Calculated properties

formula	symmetry	case	method	remark	result
clean (0001) facet of α-Al₂O₃	-	reaction AlCl3(PEt3)* + 3 H* (on O) → Al vacancy holding 3 H + AlCl3(PEt3)(g) at a top Al atom (originally bonded to 3 O), 1.37 nm² cell	RPBE//r²SCAN+rVV10	not checked against measurements; a state may be metastable	desorption energy of the etching product 0.82 eV
Si₃H₈* dissociation to SiH₃SiHSiH₃* and H* on the Co/Si-terminated CoSi(100) surface at a preadsorbed Cl coverage of 8.5 nm⁻²	-	1.17 nm² cell	RPBE//rev-vdW-DF2	the surface itself rearranges; the layer rearranges into a higher form than its reference, and a lower one may exist; the barrier may be too low, as DFT didn't follow the whole path; it binds differently on the clean surface; the clean surface's value is doubtful	difference in gas-referenced transition-state energy between the covered and clean surfaces (covered − clean) 4.68 eV
short-circuited TiN(111)/Pca2_1-Hf₀.₅Zr₀.₅O₂(001)/TiN(111) heterostructure with each electrode terminated by its Ti plane	-	8 cation planes thick, ordered alloy, rock-salt TiN strained to fit the film, abrupt single-domain model, polarization counted from cubic fluorite, with 1/2 H added for each outermost cation at its top interface, polarized away from the top interface, planes counted from the interface that the polarization points away from	r²SCAN+rVV10	not checked against measurements; the film became distorted at an interface	LDOS at EF (cation plane 7) 0.060 per eV per cation; LDOS at EF (cation plane 8) 0.34 per eV per cation
monoclinic (P21/c) ZrO2 with Al on 12.5% of the cation sites and compensating vacancies on 3.12% of the O sites, with the dopants filling adjacent cation planes in turn, normal to the polar phase's c axis	-	stress-free, Zr28Al4O62 cell	DFT (PBEsol)	not checked against measurements; the polar phase is strongly distorted; the monoclinic phase is strongly distorted	relative energy with respect to the ferroelectric Pca2_1 phase -28.5 meV per formula unit
product complex for the gas-phase protonolysis reaction Ta(CH₃O)₅ + HI → Ta(CH₃O)₄I + CH₃OH	-	singlet	PBE0-D3(BJ)//ωB97X-D3(BJ)	not checked against measurements	relative enthalpy at 298 K (vs. separated reactants) -98.2 kJ/mol
the reaction CH3OH* → CH3O* + H* on Mo(321) precovered with 10.8 F per nm²	-	1.11 nm² cell	harmonic transition-state theory on rev-vdW-DF2	this method missed its lab check on clean surfaces' barriers; any barrier to entering the layer is left out	log10 of the reactive uptake coefficient at 300 °C, excluding site blocking by the layer -2.2
Aurivillius-phase SrBi2Ta2O9	Cmc21	Cu on Bi's site	G0W0 from r²SCAN + r²SCAN relaxation energies	less sure for a partly filled d or f shell; the host's gap is unsure; not converged with the cell's size; not checked against measurements	acceptor ionization energy (-/0) 1.59 eV
NbAl3	I4/mmm	D022 structure, in tension along [101], other stresses relaxed	DFT (r2SCAN)	-	length of the most stretched Nb–Al bond at 0% tensile strain 2.875 angstrom; length of the most stretched Nb–Al bond at 1% tensile strain 2.902 angstrom; length of the most stretched Nb–Al bond at 2.5% tensile strain 2.945 angstrom; length of the most stretched Nb–Al bond at 5% tensile strain 3.019 angstrom; length of the most stretched Nb–Al bond at 7.5% tensile strain 3.097 angstrom; length of the most stretched Nb–Al bond at 10% tensile strain 3.180 angstrom
hydroxylated wurtzite ZnO(0001) (5.6 bridging OH nm⁻²)	-	reaction O-InEt2* + H2O → O-InEt(OH)* + C2H6 (co-reactant's ligand exchange; following O-H* + InEt3 → O-InEt2* + C2H6; the grafted In is bonded to one O and one OH of the surface), 1.08 nm² cell	rev-vdW-DF2//r²SCAN+rVV10	r2SCAN+rVV10 missed its lab check on barriers; a higher saddle may lie on the way; the barrier may be largely the molecule's release from another site; the polar slab has an unscreened field; the saddle covers only a later part of the step; the saddle covers only part of the step	backward barrier from the adsorbed products 1.48 eV
Ti(CH₃)(NH₂)Cl₂ + NH₃ → Ti(CH₃)(NH₂)₂Cl + HCl (gas-phase protonolysis)	-	-	ωB97X-D3(BJ)	-	ΔS‡ (298 K, 1 bar, singlet path, vs. separated reactants) -145.0 J/(mol K); zero-point energy correction to the activation enthalpy from separated reactants (singlet pathway) -8.6 kJ/mol
thermal ALD of HfN on Hf/N-terminated HfN(100) from HfF4, then NH3, then H2	-	doses: 10 Pa for 2 s then 100 Pa for 10 s then 100 Pa for 10 s, with 5 s purges	a mean-field microkinetic model on RPBE//rev-vdW-DF2 (worse than guessing on published processes)	this model missed its lab check; the model lacks some of a nitride's states, so a lack of growth may be false; no growth of HfN; that may be false, as this functional puts deposition too far uphill	net per-cycle Hf growth at 100 °C 0.00 atoms/nm²; net per-cycle N growth at 100 °C 0.00 atoms/nm²; net per-cycle Hf growth at 200 °C 0.00 atoms/nm²; net per-cycle N growth at 200 °C 0.00 atoms/nm²; net per-cycle Hf growth at 300 °C 0.00 atoms/nm²; net per-cycle N growth at 300 °C 0.00 atoms/nm²
water attack on cluster-modeled SiO₂ (Si(OSiH₃)(OH)₂-OSiH₃) with Si-O bond rupture in aqueous solution	-	6 further explicit waters, in pure water, associative path	PBE0-D3(BJ)/SMD//B3LYP-D4	this method missed its lab check	Gibbs free energy of the reactant complex relative to the separated reactants at 25 °C 3.1 kJ/mol; Gibbs free energy at 25 °C of adduct intermediate Int1 referenced to the infinitely separated reactants 66.6 kJ/mol; Gibbs free energy of the second transition state (H transfer) relative to the separated reactants at 25 °C 73.4 kJ/mol; free energy of intermediate 2 (an adduct) with respect to the isolated reactants at 25 °C 69.6 kJ/mol; G_rel of the product complex (25 °C, reference: infinitely separated reactants) 17.1 kJ/mol
single Zr adatom at a close-packed step on vicinal Pt(100)	-	-	r²SCAN+rVV10	this method missed its lab check on metal adatoms; the adatom is metastable, as it's lower once it enters or rearranges the surface; the program warned about an electronic state	energy change on adsorbing a free atom at the step's foot (negative if bound) -9.565 eV
Si₃N₄ with an overlayer of SiO₂	-	added Se atom (bonded to 3 Si at 2.41 to 2.50 Å; 3.7 Å into the amorphous Si3N4 from the interface) at an N dangling bond (backed by two Si) with Se in place of the N (charge -2; 3.7 Å into the amorphous Si3N4 from the interface) in a stack	r²SCAN ΔSCF on HSE06 geometries	atoms' shifts narrowly missed their lab check; one small model of the interface; atoms move off their sites	Se 3d binding-energy shift from gaseous H₂Se, with the solid referenced to the VBM of amorphous Si₃N₄ and the gas to the vacuum level -11.03 eV
a free-standing (111) film of 6 cation layers cut from polar orthorhombic (Pca21) HfO2	-	polar axis c, 1×2 cell, with 2 × (OH⁻ added on the positive face and H⁺ added on the negative face), doped with 2 Y for Hf and 1 O vacancy per 90 Å² cell, dopants in the middle layers	LDA on r²SCAN+rVV10 geometries	not checked against measurements	solution energy relative to bixbyite Y₂O₃ and monoclinic HfO₂ 0.470 eV per Y
cubic GaP	-	Mo atom occupying a Ga lattice site (MoGa), net spin 2 μB at charge +1 and 1 μB at charge 0	hybrid DFT (HSE06)	such barriers missed their lab check, and real ones can be far lower	classical barrier for hole capture at charge state 0 (configuration-coordinate diagram) 2.18 eV; Marcus barrier for hole capture in charge state 0 1.93 eV